Relaxed structures from a DFT study of the gas-phase ligand exchange Si(CH2CH3)3(CH3) + Zn(C2H5)2 → Si(CH2CH3)4 + Zn(C2H5)(CH3)

They can include metastable forms and fragments. Learned potentials proposed many of the starting structures.

A free molecule (8 C, 20 H and 1 Si atoms, singlet), relaxed in ωB97X-D3(BJ):
29
pbc="F F F"
C -1.487 0.987 2.244
H -1.099 0.17 2.874
H -0.789 1.834 2.347
H -2.451 1.303 2.674
C -1.62 0.548 0.781
H -2.039 1.369 0.173
H -2.345 -0.281 0.696
Si 0 -0.001 -0.001
C 0.72 -1.447 0.963
H 1.686 -1.723 0.505
H 0.966 -1.098 1.981
C -0.202 -2.669 1.031
H -1.162 -2.422 1.515
H -0.438 -3.052 0.024
H 0.247 -3.5 1.599
C 1.241 1.413 0.031
H 1.452 1.666 1.085
H 2.198 1.045 -0.38
C 0.782 2.661 -0.732
H 0.596 2.435 -1.795
H 1.529 3.47 -0.695
H -0.157 3.062 -0.317
C -0.34 -0.517 -1.777
H -0.817 0.331 -2.299
H -1.099 -1.319 -1.766
C 0.906 -0.976 -2.542
H 1.664 -0.177 -2.591
H 1.381 -1.843 -2.053
H 0.675 -1.272 -3.578
